| Compound | System | Method | Remark | Stiffness coefficient C44 [GPa] | Stiffness coefficient C55 [GPa] | Stiffness coefficient C66 [GPa] |
|---|---|---|---|---|---|---|
| titanium-doped HfO2 in the polar Pca2_1 phase, Ti on 6.25% of cation sites | (001) film at +1% biaxial strain, one quasi-random Hf30Ti2O64 cell, single domain, axis 1 the long one and 3 along the polarization as counted from fluorite | DFT (LDA) | not checked against measurements | 91 | 88 | 131 |
| polar orthorhombic (Pca21) Hf0.5Zr0.5O2 with Ca on 6.25% of the cation sites and compensating vacancies on 3.12% of the O sites | (001) film at -2% biaxial strain, one quasi-random Hf15Zr15Ca2O62 cell, single domain, axis 1 the long one and 3 along the polarization as counted from fluorite | DFT-PBEsol | not checked against measurements | 81 | 79 | 115 |
| polar orthorhombic (Pca21) HfO2 with Y on 3.12% of the cation sites and Ta on 3.12% of the cation sites | stress-free, one quasi-random Hf30YTaO64 cell, single domain, axis 1 the long one and 3 along the polarization as counted from fluorite | hybrid DFT (HSE06) | not checked against measurements | 98 | 90 | 134 |
| Sm-doped polar orthorhombic ZrO2 (Pca2₁) with Sm on 18.8% of cation sites and charge-compensating vacancies on 4.69% of O sites | stress-free, one quasi-random Zr26Sm6O61 cell, single domain, axis 1 the long one and 3 along the polarization as counted from fluorite | hybrid DFT (HSE06) | not checked against measurements; the polar phase is strongly distorted | 66 | 52 | 66 |
| polar orthorhombic (Pca21) ZrO2 with Lu on 6.25% of the cation sites and Ta on 6.25% of the cation sites | stress-free, one quasi-random Zr28Lu2Ta2O64 cell, single domain, axis 1 the long one and 3 along the polarization as counted from fluorite | DFT-PBEsol | not checked against measurements | 81 | 83 | 119 |
| ZrO2 (Pca2₁) | (101) film at +2% biaxial strain, single domain, axis 1 the long one and 3 along the polarization as counted from fluorite | DFT-PBEsol | not checked against measurements | 74 | 65 | 102 |
| polar orthorhombic (Pca21) Hf0.5Zr0.5O2 with Ce on 6.25% of the cation sites | (001) film at 0% biaxial strain, one quasi-random Hf15Zr15Ce2O64 cell, single domain, axis 1 the long one and 3 along the polarization as counted from fluorite | DFT-PBEsol | not checked against measurements | 83 | 83 | 119 |
| polar orthorhombic (Pca21) Hf0.5Zr0.5O2 with Mg on 3.12% of the cation sites and compensating vacancies on 1.56% of the O sites | (111) film at -2% biaxial strain, one quasi-random Zr16Hf15MgO63 cell, single domain, axis 1 the long one and 3 along the polarization as counted from fluorite | DFT (LDA) | not checked against measurements | 87 | 95 | 130 |
| Hf0.5Zr0.5O2 (Pca2₁) | (001) film at -1% biaxial strain, one quasi-random Hf16Zr16O64 cell, single domain, axis 1 the long one and 3 along the polarization as counted from fluorite | DFT (LDA) | not checked against measurements | 93 | 103 | 147 |
| Ca-doped polar orthorhombic ZrO2 (Pca2₁) with Ca on 3.12% of cation sites and charge-compensating vacancies on 1.56% of O sites | (111) film at +1% biaxial strain, one quasi-random Zr31CaO63 cell, single domain, axis 1 the long one and 3 along the polarization as counted from fluorite | DFT (LDA) | not checked against measurements | 78 | 78 | 110 |
| Ca-doped polar orthorhombic HfO2 (Pca2₁) with Ca on 6.25% of cation sites and charge-compensating vacancies on 3.12% of O sites | (001) film at 0% biaxial strain, one quasi-random Hf30Ca2O62 cell, single domain, axis 1 the long one and 3 along the polarization as counted from fluorite | DFT (LDA) | not checked against measurements | 87 | 84 | 117 |
| Ca-doped polar orthorhombic HfO2 (Pca2₁) with Ca on 3.12% of cation sites and charge-compensating vacancies on 1.56% of O sites | (111) film at +2% biaxial strain, one quasi-random Hf31CaO63 cell, single domain, axis 1 the long one and 3 along the polarization as counted from fluorite | DFT (LDA) | not checked against measurements | 82 | 76 | 112 |
| polar orthorhombic (Pca21) HfO2 with Si on 6.25% of the cation sites | (001) film at -2% biaxial strain, one quasi-random Hf30Si2O64 cell, single domain, axis 1 the long one and 3 along the polarization as counted from fluorite | DFT-PBEsol | not checked against measurements | 88 | 73 | 125 |
| Er-doped polar orthorhombic Hf0.5Zr0.5O2 (Pca2₁) with Er on 18.8% of cation sites and charge-compensating vacancies on 4.69% of O sites | stress-free, one quasi-random Hf13Zr13Er6O61 cell, single domain, axis 1 the long one and 3 along the polarization as counted from fluorite | DFT (LDA) | not checked against measurements; the polar phase is strongly distorted; a more distorted form of the stress-free polar phase is lower | 67 | 66 | 86 |
| polar orthorhombic (Pca21) HfO2 with Nd on 6.25% of the cation sites and compensating vacancies on 1.56% of the O sites | (001) film at +2% biaxial strain, one quasi-random Hf30Nd2O63 cell, single domain, axis 1 the long one and 3 along the polarization as counted from fluorite | DFT (LDA) | not checked against measurements | 86 | 73 | 106 |
| HfO2:(La,Ta) in the polar Pca2₁ phase, on 3.12% and 3.12% of cation sites respectively | stress-free, one quasi-random Hf30LaTaO64 cell, single domain, axis 1 the long one and 3 along the polarization as counted from fluorite | r2SCAN+rVV10 | not checked against measurements | 96 | 95 | 136 |
| polar o-phase HfO2 (Pca2_1) doped with Sc on 6.25% of cation sites, with 1.56% of the O sites vacant for charge compensation and a further 3.12% vacant uncompensated | stress-free, one quasi-random Hf30Sc2O61 cell, single domain, axis 1 the long one and 3 along the polarization as counted from fluorite | DFT (LDA) | not checked against measurements | 87 | 92 | 127 |
| Hf0.5Zr0.5O2:(Sc,Ta) in the polar Pca2₁ phase, on 6.25% and 6.25% of cation sites respectively | stress-free, one quasi-random Hf14Zr14Sc2Ta2O64 cell, single domain, axis 1 the long one and 3 along the polarization as counted from fluorite | DFT (r2SCAN) | not checked against measurements | 90 | 86 | 127 |
| Sr-doped polar orthorhombic Hf0.5Zr0.5O2 (Pca2₁) with Sr on 9.38% of cation sites and charge-compensating vacancies on 4.69% of O sites | stress-free, one quasi-random Zr15Hf14Sr3O61 cell, single domain, axis 1 the long one and 3 along the polarization as counted from fluorite | DFT (LDA) | not checked against measurements | 70 | 61 | 85 |
| polar Pca2₁ ZrO2 with anion-site N at 3.12% and charge-compensating O vacancies at 1.56% of the O sites | (001) film at -2% biaxial strain, Zr32O61N2 cell, single domain, axis 1 the long one and 3 along the polarization as counted from fluorite | DFT-PBEsol | not checked against measurements | 79 | 89 | 127 |
| polar orthorhombic Pca2_1 phase of HfO2 with 12.5% of its cations replaced by Al plane by plane in adjacent planes normal to its a axis and 3.12% of its O sites vacant for charge compensation | stress-free, Hf28Al4O62 cell, single domain, axis 1 the long one and 3 along the polarization as counted from fluorite | DFT-PBEsol | not checked against measurements | 82 | 46 | 91 |
| polar o-phase Hf0.5Zr0.5O2 (Pca2_1) doped with Al on 6.25% of cation sites, with 1.56% of the O sites vacant for charge compensation and a further 1.56% vacant uncompensated | stress-free, one quasi-random Hf15Zr15Al2O62 cell, single domain, axis 1 the long one and 3 along the polarization as counted from fluorite | r2SCAN+rVV10 | not checked against measurements | 71 | 61 | 108 |
| Al-doped polar orthorhombic Hf0.5Zr0.5O2 (Pca2₁) with Al on 6.25% of cation sites and charge-compensating vacancies on 1.56% of O sites | (001) film at -1% biaxial strain, one quasi-random Hf15Zr15Al2O63 cell, single domain, axis 1 the long one and 3 along the polarization as counted from fluorite | DFT-PBEsol | not checked against measurements | 68 | 66 | 109 |
| polar orthorhombic (Pca21) Hf0.5Zr0.5O2 with Yb on 18.8% of the cation sites and compensating vacancies on 4.69% of the O sites | stress-free, one quasi-random Hf13Zr13Yb6O61 cell, single domain, axis 1 the long one and 3 along the polarization as counted from fluorite | DFT (LDA) | not checked against measurements; the polar phase is strongly distorted | 68 | 60 | 88 |
| polar orthorhombic (Pca21) ZrO2 with Zn on 6.25% of the cation sites and compensating vacancies on 3.12% of the O sites | stress-free, one quasi-random Zr30Zn2O62 cell, single domain, axis 1 the long one and 3 along the polarization as counted from fluorite | hybrid DFT (HSE06) | not checked against measurements | 70 | 63 | 85 |
| polar orthorhombic (Pca21) Hf0.5Zr0.5O2 with Y on 3.12% of the cation sites and Ta on 3.12% of the cation sites | stress-free, one quasi-random Hf15Zr15YTaO64 cell, single domain, axis 1 the long one and 3 along the polarization as counted from fluorite | DFT (LDA) | not checked against measurements | 91 | 96 | 136 |
| polar orthorhombic (Pca21) ZrO2 with Ca on 3.12% of the cation sites, compensating vacancies on 1.56% of the O sites and uncompensated vacancies on 1.56% of the O sites | stress-free, one quasi-random Zr31CaO62 cell, single domain, axis 1 the long one and 3 along the polarization as counted from fluorite | hybrid DFT (HSE06) | not checked against measurements | 83 | 73 | 107 |
| B-doped polar orthorhombic ZrO2 (Pca2₁) with B on 6.25% of cation sites and charge-compensating vacancies on 1.56% of O sites | stress-free, one quasi-random Zr30B2O63 cell, single domain, axis 1 the long one and 3 along the polarization as counted from fluorite | DFT (r2SCAN) | not checked against measurements | 70 | 71 | 103 |
| Ba-doped polar orthorhombic HfO2 (Pca2₁) with Ba on 3.12% of cation sites and charge-compensating vacancies on 1.56% of O sites | (001) film at +3% biaxial strain, one quasi-random Hf31BaO63 cell, single domain, axis 1 the long one and 3 along the polarization as counted from fluorite | DFT (LDA) | not checked against measurements | 83 | 62 | 96 |
| Sr-doped polar orthorhombic ZrO2 (Pca2₁) with Sr on 6.25% of cation sites and charge-compensating vacancies on 3.12% of O sites | stress-free, one quasi-random Zr30Sr2O62 cell, single domain, axis 1 the long one and 3 along the polarization as counted from fluorite | r2SCAN+rVV10 | not checked against measurements | 82 | 73 | 99 |
| polar orthorhombic (Pca21) Hf0.5Zr0.5O2 with Al on 12.5% of the cation sites, Ce on 6.25% of the cation sites and compensating vacancies on 3.12% of the O sites | stress-free, one quasi-random Hf13Zr13Al4Ce2O62 cell, single domain, axis 1 the long one and 3 along the polarization as counted from fluorite | hybrid DFT (HSE06) | not checked against measurements; the polar phase is strongly distorted | 58 | 36 | 77 |
| Ca-doped polar orthorhombic HfO2 (Pca2₁) with Ca on 3.12% of cation sites and charge-compensating vacancies on 1.56% of O sites | stress-free, one quasi-random Hf31CaO63 cell, single domain, axis 1 the long one and 3 along the polarization as counted from fluorite | DFT (r2SCAN) | not checked against measurements | 92 | 85 | 124 |